| Formula | Symmetry | Case | Theory | Remark | Electron affinity [eV] |
|---|---|---|---|---|---|
| (010) TlCNS surface | No. 57 | slab thickness = 16.7 Å | r2SCAN meta-GGA | - | 3.44 |
| (10-10) Na6OTe2 surface | No. 164 | slab thickness = 11.8 Å | HSE06 hybrid DFT | - | 2.90 |
| Sn3S4Se2 | - | neutral S antisite on the Se site (SSe) in a sheet, 36-atom simulation cell | DFT (PBEsol) | doubtful | 5.15 |
| NaTaOCl4 | C2/m | sheet, 2 layers | HSE06+D3 | doubtful: the cells may differ in a second way, such as a distortion that only some of them made, so their differences needn't come from the stated change | 4.57 |
| (100) orthorhombic silver indium disulfide surface | - | slab thickness = 14.0 Å | HSEsol | - | 4.67 |
| Ba2YNbO6 | Fm-3m | (110) surface, 8.9 Å film | HSE06@PBE | - | 2.67 |
| (100) Ra2TeF2 surface | No. 139 | slab thickness = 4.4 Å | HLE16 | - | 1.72 |
| RhPCl2 | No. 156 | two-dimensional structure, N = 2 layers | rVV10 | doubtful | 6.14 |
| (11-20) B5SbAs4 surface | No. 160 | slab thickness = 3.4 Å | r2SCAN meta-GGA | - | 4.08 |
| (100) KLiZnTe2 surface | No. 119 | slab thickness = 17.3 Å | r2SCAN meta-GGA | - | 2.88 |
| ZrS2 (zirconium disulphide) | - | vanadium-on-Zr substitution in a sheet, doped with 6.25% vanadium | HSE06 hybrid DFT | doubtful | 5.58 |
| Al2BP3 | - | (100) film, about 7 Å thick (on the ordered crystal's own axes) | DFT (PBEsol) | - | 4.77 |